DFT results

Crystal; Case; Method; Remark; Δ‡G at 80 °C (greatest increase from the reactants or any preceding local minimum) [kJ/mol]; log10 of the per-bond transition state theory rate in s⁻¹ at 80 °C in 1 M etchant
the aqueous cleavage of the Si-C bond of Si(OH)3-CH2SiH3 (a cluster model of SiC or SiCO) by HF2⁻; 3 further explicit waters, etchant at 1 mol/L, associative path; ωB97M-V/SMD//B3LYP-D4; "this method missed its lab check; the change with temperature is unreliable"; 153.9; -9.9
breaking of the Ge-Sn bond in a cluster model of GeSn, Ge(OH)3-SnH3, on reaction with HF2⁻ in the aqueous phase; explicit solvation by 3 further H2O, 1 mol dm⁻³ etchant, by an associative mechanism; ωB97M-V/SMD//B3LYP-D4; "this method missed its lab check; the change with temperature is unreliable"; 121.3; -5.1